Calculated properties

- TlAgTe (P-6m2): r2SCAN lowest optical phonon at the zone centre (negative if imaginary) 28.87 cm⁻¹
- ordered Cd₀.₆Zn₀.₄Te (Imm2, No. 44): PBEsol lowest optical phonon at the zone centre (negative if imaginary) 30.76 cm⁻¹
- ordered GaSe₀.₅S₀.₅ (R3m, No. 160), -1% uniaxial strain parallel to [11̄00]: SevenNet-l3i5+D3(BJ) (machine-learned potential) volume 22.9 Å³ per atom
- PtGe (platinum monogermanide) (P4/nmm, No. 129): PBEsol (remark: doubtful) mean Fermi velocity 8.163 10⁵ m/s
- ZnAg₂O₄ (I4₁/a, No. 88): HSE06 calculated band gap 2.18 eV
- CsCl-type InLa: MACE-MPA-0 (machine-learned potential) (remark: without LO-TO splitting) top optical phonon 110 cm⁻¹
- ZrGe (Cmcm), -1.5% biaxial strain in the (001) plane: SCAN volume 18.3 Å³ per atom
- Ga₅InP₅As (P3m1, No. 156): PBEsol (remark: doubtful) static permittivity 13.5
- BeHg3S4 (I-42m), +1% biaxial strain in the (001) plane: evGW0@r2SCAN calculated smallest direct gap 1.373 eV
- SnHfCa₂O₆ (C2/m, No. 12): AM05 energy of formation -2.82 eV per atom
- ZrAg₃NaSe₄ (P4̄3m, No. 215), +2% biaxial (111) strain at constant perpendicular cell length: HSE06 calculated smallest direct gap 2.670 eV
- GaAl₇Sr₂S₁₄ (P1, No. 1): CAM-B3LYP (remark: doubtful: it includes the strain energy of another functional's geometry) energy of mixing from SrGa4S7 and SrAl4S7 in the C2/c structure -0.315 meV/atom
- TiReS3Se (P3m1): r2SCAN+D3(BJ) density 6.010 g/cm³, mean distance to the nearest neighbour 2.427 Å, lattice constant a 3.311 Å, lattice constant c 11.91 Å, mean distance from the Ti site to its 6 nearest neighbours 2.427 Å
- LuK₃BrCl₅ (P1, No. 1): PBEsol shear modulus (Hill average) 6.35 GPa, Young's modulus (Hill average) 16.74 GPa, Poisson's ratio (Hill average) 0.317, longitudinal speed of sound in a polycrystal 2.879 km/s, transverse speed of sound in a polycrystal 1.491 km/s
- Al₂CuCo₃ (P4mm, No. 99): MACE-MPA-0 (machine-learned potential) volume 11.7 Å³ per atom
- ZnPdAgMg (F4̄3m, No. 216), at the lattice parameters of MgRhPdZn: r2SCAN calculated band gap 0.00 eV